DFT results

Al(C$_2$H$_5$)Cl$_2$ adsorbate on Ni$_2$Al$_3$(10-11), Al-terminated / r²SCAN+rVV10//rev-vdW-DF2 (remark: the same calculation in rev-vdW-DF2 missed its lab check) / adsorption energy (negative if bound) -2.51 eV / formation energy (against Al(s), CH4(g), HCl(g) and H2(g)) -3.18 eV
cyclo[C(CH$_3$)CH$_2$CH$_2$CH$_2$CH] on D0₂₃ ZrAl$_3$(110) with Al termination / optB88-vdW//rev-vdW-DF2 (remark: the same calculation in rev-vdW-DF2 missed its lab check) / adsorption energy (negative if bound) -0.98 eV / formation energy (against CH4(g) and H2(g)) 4.26 eV
SiH3CH3 adsorbed on Si-terminated NbSi2(10-12) precovered with 7.8 CH3 per nm², 1.53 nm² cell / rev-vdW-DF2 (remark: this method missed its lab check on clean surfaces; the surface itself rearranges; may include a further rebuilding of the surface) / adsorption energy (negative if bound) -0.25 eV
H$_2$O on Ru(0001) with 1.9 preadsorbed MeCp ligands per nm², A = 1.59 nm² / optB88-vdW//rev-vdW-DF2 (remark: the same calculation in rev-vdW-DF2 missed its lab check on clean surfaces) / adsorption energy (negative if bound) -0.54 eV
H$_2$ on Mo(321) in the presence of preadsorbed Cp (2.4 × 10¹⁴ cm⁻²), A = 1.67 nm² / rev-vdW-DF2 (remark: this method missed its lab check on clean surfaces; the layer has a lower arrangement that the search missed) / adsorption energy (negative if bound) -0.39 eV
CH3N(CH3)CH2CH2NCH2 adsorbed on Co/Si-terminated CoSi2(110) / RPBE//rev-vdW-DF2 (remark: the same calculation in rev-vdW-DF2 missed its lab check) / adsorption energy (negative if bound) -1.02 eV / formation energy (against CH4(g), NH3(g) and H2(g)) 6.19 eV
N2H4 adsorbed on bare GaN(10-10), coverage 1.01 per nm², intact / rev-vdW-DF2//r²SCAN+rVV10 (remark: not checked against measurements) / adsorption energy (negative if bound) -1.98 eV
Si$_2$H$_6$ adsorbed on the Ru/Si-terminated (110) facet of RuSi with CsCl-type structure at an Si precoverage of 14.4 per nm², A = 0.97 nm² / rev-vdW-DF2 (remark: this method missed its lab check on clean surfaces) / adsorption energy (negative if bound) -0.37 eV
PH$_3$ on η2-CuAl(001), Al/Cu termination, axes chosen so that b < c < a / rev-vdW-DF2 (remark: this method missed its lab check) / adsorption energy (negative if bound) -0.68 eV
NiCp(NO) adsorbed on Ni-terminated δ-Ni2Si(100) (axes b < a < c) precovered with 15.3 Si per nm², A = 1.05 nm² / RPBE//rev-vdW-DF2 (remark: the same calculation in rev-vdW-DF2 missed its lab check on clean surfaces) / adsorption energy (negative if bound) -1.01 eV
NH$_2$ adsorbed on Br-terminated Si(100)-(2×1) with one Br per dimer atom, coverage 0.85 × 10¹⁴ cm⁻², molecular state / rev-vdW-DF2//r²SCAN+rVV10 (remark: not checked against measurements; at best metastable, as a reacted form is lower in r2SCAN+rVV10; a bond of the surface opens) / adsorption energy (negative if bound) -1.56 eV
W(CO)6 adsorbed on bare In0.5Ga0.5As(110), coverage 0.69 per nm², intact / HSE06-D3//r²SCAN+rVV10 (remark: the same calculation in r2SCAN+rVV10 missed its lab check; the alloy is an ordered stand-in) / adsorption energy (negative if bound) -0.77 eV